trimethylsilylated α-cristobalite SiO$_{2}$(101) (2.4 OSiMe3/nm², 2.4 OH/nm²), intact adsorbed Si(OEt)4, adsorbate coverage of 0.61 per nm² by r²SCAN on r²SCAN+rVV10 geometries (remark: one of several forms of this termination) → vacuum level with the adsorbate relative to that of the adsorbate-free surface -0.34 eV
hydroxyl-covered monoclinic HfO$_{2}$($\bar{1}$11) with OH densities of 2.3 nm⁻² (terminal) and 2.3 nm⁻² (bridging), intact adsorbed dicobalt hexacarbonyl tert-butylacetylene, adsorbate coverage of 0.76 per nm² by r²SCAN on r²SCAN+rVV10 geometries → vacuum level with the adsorbate relative to that of the adsorbate-free surface -0.65 eV